First-principles data

r2SCAN+U and HSE06 predicts that Co5FeS8 (space group F-43m) has a frequency of the strongest IR mode of 399 1/cm, an intensity of the strongest IR band of 555 km/mol, a total IR intensity of 1564 km/mol and a maximum polar-mode LO frequency ωLO of 405 1/cm.
r2SCAN+rVV10 and r2SCAN gives Ba2Mg2Sb3 (space group C2/m, no. 12) a frequency of the strongest IR mode of 209 1/cm, an intensity of the strongest IR band of 304 km/mol, a total IR intensity of 1599 km/mol and a maximum polar-mode LO frequency ωLO of 263 1/cm.
r²SCAN predicts that Ti2Ru3As2 (space group R3m, no. 160) (T = 600 K) has a median phonon mean free path for heat conduction of 13 nm, a median group speed of heat-conducting phonon modes of 2.9 km s⁻¹ and a median τ of heat-carrying phonons of 4.2 ps.
r2SCAN and r2SCAN+rVV10 predicts that Ba2LaAlS5 (space group Cmc21, no. 36) has a max. EO coefficient rij of 2.08 pm/V, a maximum electro-optic figure of merit n³r of 21.9 pm/V and a largest n³r divided by the dielectric constant along the field of 1.97 pm/V.
r2SCAN+U gives Sr3CoIrO6 (space group C2/c, no. 15) an Ir rms displacement from equilibrium along a, ⟨u_a²⟩^(1/2), at 298 K of 0.057 Å, a √⟨u_b²⟩ of Ir at 298 K of 0.059 Å, an rms displacement of Ir along c at 298 K of 0.057 Å, an O rms displacement from equilibrium along a, ⟨u_a²⟩^(1/2), at 298 K of 0.093 Å, a √⟨u_b²⟩ of O at 298 K of 0.089 Å and an rms displacement of O along c at 298 K of 0.084 Å.
r2SCAN+rVV10 predicts that SbSBr (antimony sulfobromide) (space group Pnma, no. 62) has a Sb-projected ⟨ωph⟩ of 103 1/cm, a S-projected ⟨ωph⟩ of 244 1/cm and a Br-projected ⟨ωph⟩ of 91 1/cm.
r2SCAN+rVV10 gives NaSrP (space group P-62m) an upper limit of the phonon spectrum of 291 1/cm, a highest Γ-point LO phonon wavenumber of 291 1/cm, a DOS-weighted average phonon frequency ωav of 162 1/cm, a first-moment Debye temperature of 311 K, a width of the largest phonon bandgap of 0 1/cm and a zero-point vibrational energy of 30.2 meV per atom.
r²SCAN predicts that MnCo6Al5 (space group Cmmm, no. 65) has a one-dimensional rms displacement of Mn atoms at 298 K of 0.058 Å, a one-dimensional rms displacement of Co atoms at 298 K of 0.060 Å and a one-dimensional rms displacement of Al atoms at 298 K of 0.063 Å.